First-principles data

- In2Zn4La3 (C2/m): r²SCAN plasma frequency 2.62 eV, rms Fermi velocity 3.49 ×10⁵ m/s, resistivity times mean free path 27.8 ×10⁻¹⁶ Ω m², lowest plasma frequency 2.49 eV, highest plasma frequency 2.79 eV, resistivity times mean free path along best axis 24.0 ×10⁻¹⁶ Ω m²